First-principles data

Calculations on Gd- and Nb-codoped o-HfO2 (Pca2₁), Gd at 12.5% and Nb at 12.5% of the cation sublattice (stress-free, one quasi-random Hf24Gd4Nb4O64 cell, uniform polarization reversal with oxygen crossing the cation planes, through Pbcm) with PBEsol (remark: the same calculation in r2SCAN+rVV10 missed its lab check; real films switch at far lower fields) yield an intrinsic switching field from the maximum slope of the energy path, forward of 16.3 MV/cm and a homogeneous-switching coercive field from the path's steepest slope, backward of 16.9 MV/cm.
Calculations on polar o-Hf0.5Zr0.5O2 with 6.25% of the cations replaced by La and 1.56% of the O sites left vacant as compensation ((001) film at 0% biaxial strain, one quasi-random Hf15Zr15La2O63 cell, uniform polarization reversal with oxygen crossing the cation planes, through Pbcm) with LDA (remark: the same calculation in r2SCAN+rVV10 missed its lab check; real films switch at far lower fields) yield an intrinsic switching field from the maximum slope of the energy path, forward of 17.4 MV/cm and a homogeneous-switching coercive field from the path's steepest slope, backward of 16.8 MV/cm.
Calculations on wurtzite-type AlN with calcium substituted on 4.17% and silicon on 4.17% of the cation sites (stress-free, one quasi-random Al44Ca2Si2N48 cell, uniform polarization reversal through the layered hexagonal structure) with r²SCAN (remark: the same calculation in r2SCAN+rVV10 missed its lab check; real films switch at far lower fields) yield an intrinsic switching field from the maximum slope of the energy path, forward of 34.0 MV/cm and a homogeneous-switching coercive field from the path's steepest slope, backward of 34.2 MV/cm.
With r2SCAN+rVV10, we obtain for wurtzite-type AlN with calcium substituted on 8.33% and silicon on 8.33% of the cation sites ((0001) film at -1% biaxial strain, one quasi-random Al40Ca4Si4N48 cell, uniform polarization reversal through the layered hexagonal structure) (remark: this method missed its lab check; real films switch at far lower fields) an intrinsic switching field from the maximum slope of the energy path, forward of 44.8 MV/cm and a homogeneous-switching coercive field from the path's steepest slope, backward of 45.7 MV/cm.
With r2SCAN+rVV10, we obtain for polar o-HfO2 with 3.12% of the cations replaced by Ca and 1.56% of the O sites left vacant as compensation ((001) film at -3% biaxial strain, one quasi-random Hf31CaO63 cell, uniform polarization reversal with the polar and spacer layers swapping roles) (remark: this method missed its lab check; real films switch at far lower fields) an intrinsic switching field from the maximum slope of the energy path, forward of 15.9 MV/cm and a homogeneous-switching coercive field from the path's steepest slope, backward of 15.4 MV/cm.
Calculations on wurtzite AlN with B on 16.7% of the cation sites ((0001) film at -3% biaxial strain, one quasi-random Al40B8N48 cell, uniform polarization reversal through the layered hexagonal structure) with LDA (remark: the same calculation in r2SCAN+rVV10 missed its lab check; real films switch at far lower fields) yield an intrinsic switching field from the maximum slope of the energy path, forward of 51.7 MV/cm and a homogeneous-switching coercive field from the path's steepest slope, backward of 51.7 MV/cm.
Calculations on polar o-HfO2 with 18.8% of the cations replaced by Ti (stress-free, one quasi-random Hf26Ti6O64 cell, uniform polarization reversal with oxygen crossing the cation planes, through Pbcm) with r²SCAN (remark: the same calculation in r2SCAN+rVV10 missed its lab check; real films switch at far lower fields) yield an intrinsic switching field from the maximum slope of the energy path, forward of 14.9 MV/cm and a homogeneous-switching coercive field from the path's steepest slope, backward of 15.2 MV/cm.
Calculations on wurtzite ZnO alloyed with Cd at 25% of the cation sites (stress-free, one quasi-random Zn36Cd12O48 cell, uniform polarization reversal through the layered hexagonal structure) with PBEsol (remark: the same calculation in r2SCAN+rVV10 missed its lab check; real films switch at far lower fields) yield an intrinsic switching field from the maximum slope of the energy path, forward of 17.1 MV/cm and a homogeneous-switching coercive field from the path's steepest slope, backward of 16.8 MV/cm.
With LDA, we obtain for polar o-Hf0.5Zr0.5O2 with 3.12% of the cations replaced by Ca and 1.56% of the O sites left vacant as compensation ((111) film at 0% biaxial strain, one quasi-random Zr16Hf15CaO63 cell, uniform polarization reversal with the polar and spacer layers swapping roles) (remark: the same calculation in r2SCAN+rVV10 missed its lab check; real films switch at far lower fields) an intrinsic switching field from the maximum slope of the energy path, forward of 9.6 MV/cm and a homogeneous-switching coercive field from the path's steepest slope, backward of 9.7 MV/cm.
With PBEsol, we obtain for polar o-Hf0.5Zr0.5O2 with 3.12% of the cations replaced by Mg and 1.56% of the O sites left vacant as compensation ((111) film at -3% biaxial strain, one quasi-random Zr16Hf15MgO63 cell, uniform polarization reversal with oxygen crossing the cation planes, through Pbcm) (remark: the same calculation in r2SCAN+rVV10 missed its lab check; real films switch at far lower fields) an intrinsic switching field from the maximum slope of the energy path, forward of 14.7 MV/cm and a homogeneous-switching coercive field from the path's steepest slope, backward of 15.1 MV/cm.
With r2SCAN+rVV10, we obtain for polar o-ZrO2 with 6.25% of the cations replaced by Gd and 1.56% of the O sites left vacant as compensation ((111) film at +2% biaxial strain, one quasi-random Zr30Gd2O63 cell, uniform polarization reversal with oxygen crossing the cation planes, through Pbcm) (remark: this method missed its lab check; real films switch at far lower fields) an intrinsic switching field from the maximum slope of the energy path, forward of 15.4 MV/cm and a homogeneous-switching coercive field from the path's steepest slope, backward of 15.2 MV/cm.
Calculations on polar o-Hf0.5Zr0.5O2 with 6.25% of the cations replaced by Si (stress-free, one quasi-random Hf15Zr15Si2O64 cell, uniform polarization reversal with the polar and spacer layers swapping roles) with PBEsol (remark: the same calculation in r2SCAN+rVV10 missed its lab check; another path to the same state is lower; real films switch at far lower fields) yield an intrinsic switching field from the maximum slope of the energy path, forward of 8.2 MV/cm and a homogeneous-switching coercive field from the path's steepest slope, backward of 8.9 MV/cm.
With r²SCAN, we obtain for wurtzite-type GaN with magnesium substituted on 8.33% and titanium on 8.33% of the cation sites (stress-free, one quasi-random Ga40Mg4Ti4N48 cell, uniform polarization reversal through the layered hexagonal structure) (remark: the same calculation in r2SCAN+rVV10 missed its lab check; real films switch at far lower fields) an intrinsic switching field from the maximum slope of the energy path, forward of 33.5 MV/cm and a homogeneous-switching coercive field from the path's steepest slope, backward of 32.5 MV/cm.
With PBEsol, we obtain for polar orthorhombic (Pca21) Hf0.5Zr0.5O2 with W on 6.25% of the cation sites and compensating vacancies on 3.12% of the cation sites (stress-free, one quasi-random Zr15Hf14W2O64 cell, uniform polarization reversal with oxygen crossing the cation planes, through Pbcm) (remark: the same calculation in r2SCAN+rVV10 missed its lab check; real films switch at far lower fields) an intrinsic switching field from the maximum slope of the energy path, forward of 17.3 MV/cm and a homogeneous-switching coercive field from the path's steepest slope, backward of 21.2 MV/cm.
Calculations on polar o-ZrO2 with 3.12% of the cations replaced by Ca and 1.56% of the O sites left vacant as compensation ((001) film at -1% biaxial strain, one quasi-random Zr31CaO63 cell, uniform polarization reversal with oxygen crossing the cation planes, through Pbcm) with r²SCAN (remark: the same calculation in r2SCAN+rVV10 missed its lab check; real films switch at far lower fields) yield an intrinsic switching field from the maximum slope of the energy path, forward of 15.7 MV/cm and a homogeneous-switching coercive field from the path's steepest slope, backward of 15.6 MV/cm.
Calculations on polar o-Hf0.5Zr0.5O2 with 6.25% of the cations replaced by Sc and 1.56% of the O sites left vacant as compensation ((001) film at -1% biaxial strain, one quasi-random Hf15Zr15Sc2O63 cell, uniform polarization reversal through the tetragonal structure) with PBEsol (remark: the same calculation in r2SCAN+rVV10 missed its lab check; real films switch at far lower fields) yield an intrinsic switching field from the maximum slope of the energy path, forward of 11.1 MV/cm and a homogeneous-switching coercive field from the path's steepest slope, backward of 10.5 MV/cm.
Calculations on polar orthorhombic (Pca21) Hf0.5Zr0.5O2 with Fe on 12.5% of the cation sites and compensating vacancies on 3.12% of the O sites (stress-free, one quasi-random Hf14Zr14Fe4O62 cell, uniform polarization reversal with the polar and spacer layers swapping roles) with r²SCAN (remark: the same calculation in r2SCAN+rVV10 missed its lab check; an electronic state is unsure; real films switch at far lower fields) yield an intrinsic switching field from the maximum slope of the energy path, forward of 14.7 MV/cm and a homogeneous-switching coercive field from the path's steepest slope, backward of 8.9 MV/cm.
With LDA, we obtain for polar orthorhombic (space group No. 29) HfO2 co-substituted with La (3.12% of cation sites) and Gd (3.12% of cation sites) plus compensating O-site vacancies (1.56% of O sites) (stress-free, one quasi-random Hf30LaGdO63 cell, uniform polarization reversal with oxygen crossing the cation planes, through Pbcm) (remark: the same calculation in r2SCAN+rVV10 missed its lab check; real films switch at far lower fields) an intrinsic switching field from the maximum slope of the energy path, forward of 18.7 MV/cm and a homogeneous-switching coercive field from the path's steepest slope, backward of 19.1 MV/cm.
Calculations on polar orthorhombic (Pca21) Hf0.5Zr0.5O2 with Ga on 6.25% of the cation sites and compensating vacancies on 1.56% of the O sites ((111) film at +1% biaxial strain, one quasi-random Hf15Zr15Ga2O63 cell, uniform polarization reversal with oxygen crossing the cation planes, through Pbcm) with PBEsol (remark: the same calculation in r2SCAN+rVV10 missed its lab check; real films switch at far lower fields) yield an intrinsic switching field from the maximum slope of the energy path, forward of 15.7 MV/cm and a homogeneous-switching coercive field from the path's steepest slope, backward of 16.4 MV/cm.
Calculations on polar o-HfO2 with 6.25% of the cations replaced by Al and 1.56% of the O sites left vacant as compensation ((111) film at -1% biaxial strain, one quasi-random Hf30Al2O63 cell, uniform polarization reversal through the tetragonal structure) with r²SCAN (remark: the same calculation in r2SCAN+rVV10 missed its lab check; the tetragonal structure is distorted; real films switch at far lower fields) yield an intrinsic switching field from the maximum slope of the energy path, forward of 11.6 MV/cm and a homogeneous-switching coercive field from the path's steepest slope, backward of 3.7 MV/cm.
Calculations on polar o-HfO2 with 3.12% of the cations replaced by Ni and 1.56% of the O sites left vacant as compensation (stress-free, one quasi-random Hf31NiO63 cell, uniform polarization reversal through the tetragonal structure) with r2SCAN+rVV10 (remark: this method missed its lab check; the tetragonal structure is distorted; real films switch at far lower fields) yield an intrinsic switching field from the maximum slope of the energy path, forward of 25.3 MV/cm and a homogeneous-switching coercive field from the path's steepest slope, backward of 13.6 MV/cm.
Calculations on polar o-HfO2 with 3.12% of the cations replaced by Mg and 1.56% of the O sites left vacant as compensation ((111) film at +3% biaxial strain, one quasi-random Hf31MgO63 cell, uniform polarization reversal through the tetragonal structure) with LDA (remark: the same calculation in r2SCAN+rVV10 missed its lab check; the tetragonal structure is no minimum here, so the path may pass by others; real films switch at far lower fields) yield an intrinsic switching field from the maximum slope of the energy path, forward of 9.1 MV/cm and a homogeneous-switching coercive field from the path's steepest slope, backward of 9.6 MV/cm.
Calculations on polar o-ZrO2 with 6.25% of the cations replaced by Y and 1.56% of the O sites left vacant as compensation ((001) film at -2% biaxial strain, one quasi-random Zr30Y2O63 cell, uniform polarization reversal through the tetragonal structure) with r²SCAN (remark: the same calculation in r2SCAN+rVV10 missed its lab check; real films switch at far lower fields) yield an intrinsic switching field from the maximum slope of the energy path, forward of 7.6 MV/cm and a homogeneous-switching coercive field from the path's steepest slope, backward of 5.6 MV/cm.
Calculations on polar o-ZrO2 with 6.25% of the cations replaced by Al and 1.56% of the O sites left vacant as compensation ((111) film at +2% biaxial strain, one quasi-random Zr30Al2O63 cell, uniform polarization reversal with oxygen crossing the cation planes, through Pbcm) with r²SCAN (remark: the same calculation in r2SCAN+rVV10 missed its lab check; the polar phase is strongly distorted; real films switch at far lower fields) yield an intrinsic switching field from the maximum slope of the energy path, forward of 13.2 MV/cm and a homogeneous-switching coercive field from the path's steepest slope, backward of 15.1 MV/cm.
With PBEsol, we obtain for polar orthorhombic HfO2 (space group Pca2_1) with compensating V_O on 3.12% of O sites and Al on 12.5% of cation sites, the dopants filling adjacent cation planes normal to the b axis in turn (stress-free, Hf28Al4O62 cell, uniform polarization reversal with the polar and spacer layers swapping roles) (remark: the same calculation in r2SCAN+rVV10 missed its lab check; includes an atom's hop to another site; another path to the same state is lower; real films switch at far lower fields) an intrinsic switching field from the maximum slope of the energy path, forward of 12.5 MV/cm and a homogeneous-switching coercive field from the path's steepest slope, backward of 11.6 MV/cm.
Calculations on polar orthorhombic (Pca21) Hf0.5Zr0.5O2 with Ce on 6.25% of the cation sites ((111) film at +2% biaxial strain, one quasi-random Hf15Zr15Ce2O64 cell, uniform polarization reversal with oxygen crossing the cation planes, through Pbcm) with LDA (remark: the same calculation in r2SCAN+rVV10 missed its lab check; real films switch at far lower fields) yield an intrinsic switching field from the maximum slope of the energy path, forward of 16.9 MV/cm and a homogeneous-switching coercive field from the path's steepest slope, backward of 17.8 MV/cm.
Calculations on polar orthorhombic (Pca21) Hf0.5Zr0.5O2 with La on 6.25% of the cation sites, Ti on 3.12% of the cation sites and compensating vacancies on 1.56% of the O sites (stress-free, one quasi-random Zr15Hf14La2TiO63 cell, uniform polarization reversal through the tetragonal structure) with r²SCAN (remark: the same calculation in r2SCAN+rVV10 missed its lab check; real films switch at far lower fields) yield an intrinsic switching field from the maximum slope of the energy path, forward of 10.9 MV/cm and a homogeneous-switching coercive field from the path's steepest slope, backward of 6.4 MV/cm.
Calculations on wurtzite GaN alloyed with Y at 8.33% of the cation sites ((0001) film at +2% biaxial strain, one quasi-random Ga44Y4N48 cell, uniform polarization reversal through the layered hexagonal structure) with r2SCAN+rVV10 (remark: this method missed its lab check; real films switch at far lower fields) yield an intrinsic switching field from the maximum slope of the energy path, forward of 34.4 MV/cm and a homogeneous-switching coercive field from the path's steepest slope, backward of 34.4 MV/cm.
With LDA, we obtain for wurtzite AlN alloyed with Gd at 8.33% of the cation sites ((0001) film at +3% biaxial strain, one quasi-random Al44Gd4N48 cell, uniform polarization reversal through the layered hexagonal structure) (remark: the same calculation in r2SCAN+rVV10 missed its lab check; real films switch at far lower fields) an intrinsic switching field from the maximum slope of the energy path, forward of 20.8 MV/cm and a homogeneous-switching coercive field from the path's steepest slope, backward of 20.6 MV/cm.
Calculations on polar o-HfO2 with 3.12% of the cations replaced by Sr and 1.56% of the O sites left vacant as compensation ((001) film at -3% biaxial strain, one quasi-random Hf31SrO63 cell, uniform polarization reversal with oxygen crossing the cation planes, through Pbcm) with r2SCAN+rVV10 (remark: this method missed its lab check; real films switch at far lower fields) yield an intrinsic switching field from the maximum slope of the energy path, forward of 21.9 MV/cm and a homogeneous-switching coercive field from the path's steepest slope, backward of 19.5 MV/cm.
With PBEsol, we obtain for polar orthorhombic (Pca21) ZrO2 with Ge on 6.25% of the cation sites ((111) film at 0% biaxial strain, one quasi-random Zr30Ge2O64 cell, uniform polarization reversal with the polar and spacer layers swapping roles) (remark: the same calculation in r2SCAN+rVV10 missed its lab check; real films switch at far lower fields) an intrinsic switching field from the maximum slope of the energy path, forward of 6.4 MV/cm and a homogeneous-switching coercive field from the path's steepest slope, backward of 6.4 MV/cm.
With PBEsol, we obtain for wurtzite AlN alloyed with B at 8.33% of cation sites, where B-containing and B-free basal cation planes alternate (stress-free, Al44B4N48 cell, uniform polarization reversal through the layered hexagonal structure) (remark: the same calculation in r2SCAN+rVV10 missed its lab check; real films switch at far lower fields) an intrinsic switching field from the maximum slope of the energy path, forward of 30.0 MV/cm and a homogeneous-switching coercive field from the path's steepest slope, backward of 30.0 MV/cm.